DFT results

Calculations on Mo4SSe3Te4 in Pm (-2.4% uniaxial deformation along [010]) with rev-vdW-DF2 yield an elastic strain energy of 6.262 meV per atom and a uniaxial normal stress (compression negative) of -3.739 GPa.
With SevenNet-0 (machine-learned potential), we obtain for ordered Hf0.75Zr0.25O2 in P-4m2 (ε_biax = +3% in the (100) plane) an elastic strain energy of 11.89 meV per atom and an average of the two in-plane principal stresses (tension taken as positive) of 4.884 GPa.
Calculations on Sn4Ge9Si3 in Cm (-3% biaxial strain in the (100) plane) with TPSS yield an elastic strain energy of 20.36 meV per atom and an average of the two in-plane principal stresses (tension taken as positive) of -4.459 GPa.
With PBE+D3(BJ), we obtain for Sb2Te3 (diantimony tritelluride) in R-3m (ε_biax = +3% in the (0001) plane) an elastic strain energy of 11.62 meV per atom and an average of the two in-plane principal stresses (tension taken as positive) of 1.920 GPa.
With LDA, we obtain for Al2NP in R3m (ε_biax = +1% in the (11-20) plane) an elastic strain energy of 2.188 meV per atom and an average of the two in-plane principal stresses (tension taken as positive) of 2.492 GPa.
With PET-OMAD-S+D3(BJ) (machine-learned potential), we obtain for AlGaSc2S6 in R3 (-1% uniaxial deformation along [0001]) an elastic strain energy of 0.439 meV per atom and a uniaxial normal stress (compression negative) of -0.770 GPa.
Calculations on cubic barium metatitanate in Pm-3m (under biaxial strain of -4.5% in the (001) plane, other dimensions fixed) with rigid-ion Morse (force field) yield an elastic strain energy of 68.15 meV per atom and an average of the two in-plane principal stresses (tension taken as positive) of -21.45 GPa.
Calculations on Ba4As3 in I-43d (-3% uniaxial strain along [001]) with PET-OMat-S (machine-learned potential) yield an elastic strain energy of 5.347 meV per atom and a uniaxial normal stress (compression negative) of -1.613 GPa.
Calculations on CdZnSSe in Pmm2 (+1% biaxial strain in the (010) plane) with LDA yield an elastic strain energy of 1.542 meV per atom and an average of the two in-plane principal stresses (tension taken as positive) of 1.056 GPa.
With PBE, we obtain for ordered Sc0.5In0.5N in R-3m (ε_biax = +1% in the (0001) plane) an elastic strain energy of 2.917 meV per atom and an average of the two in-plane principal stresses (tension taken as positive) of 3.959 GPa.
Calculations on Fe4TaHf in P6_3mc (ε_biax = -0.75% in the (0001) plane) with PET-OMat-S (machine-learned potential) yield an elastic strain energy of 0.893 meV per atom and an average of the two in-plane principal stresses (tension taken as positive) of -1.423 GPa.
With PET-MAD-S 1.6 (machine-learned potential), we obtain for ordered Sn0.25Si0.75O2 in Pmm2 (+2% uniaxial deformation along [001]) an elastic strain energy of 5.426 meV per atom and a uniaxial normal stress (compression negative) of 9.717 GPa.